First-principles data

An H atom (neighbours Zn at 1.58 Å (which has 2 O), Ga at 1.85 Å (4 O); nearest O at 2.48 and 2.56 Å) at an O vacancy with one H 2.4 Å away (charge 0; as H on metal; the missing O was bonded to 1 Ga and 3 Zn; the metals nearest to the vacant site are Ga at 1.7 Å, Zn at 2.1 Å, Zn at 2.1 Å, Zn at 2.5 Å and Ga at 3.2 Å) in amorphous Ga-Zn-O with Ga:Zn = 1:5 was studied in LAK on r²SCAN geometries (remark: not checked against measurements; a learned potential made the glass; this form is never the stable one in HSE06), where its isotropic ¹H hyperfine coupling equals 43.2 MHz, its principal ¹H hyperfine value (smallest in size) equals 40.9 MHz, its principal ¹H hyperfine value (middle in size) equals 42.8 MHz and its principal ¹H hyperfine value (largest in size) equals 45.8 MHz.